First-principles data

PBEsol on HSE06 geometries run on silicon, zinc at a substitutional site next to zinc at a substitutional site, charge 0, spin 1, about D3d symmetry, nucleus: Si with 3 Si at 2.34 to 2.36 Å and 1 Zn at 2.38 Å, with the most spin, mean of 6 alike (remark: the ground state is unsure; probably depends on the cell's size) finished: net spin on the atom (in its Voronoi cell) = 0.089 electrons
DD-PBE0 on HSE06 geometries run on zinc-blende silicon carbide, carbon self-interstitial, 3C polytype, charge 0, spin 1, about D2d symmetry, nucleus: Si with 4 C at 1.85 to 1.89 Å, 4.37 Å from the atom with the most spin, mean of 8 alike finished: net spin on the atom (in its Voronoi cell) = 0.011 electrons
HSE06 run on monoclinic HfO2 (space group P21/c), interstitial Co, charge 0, spin 1/2, about C1 symmetry, nucleus: Hf with 7 O at 2.04 to 2.25 Å, 4.88 Å from the atom with the most spin finished: net spin on the atom (in its Voronoi cell) = -0.008 electrons, net d spin on the atom (in its PAW sphere) = -0.008 electrons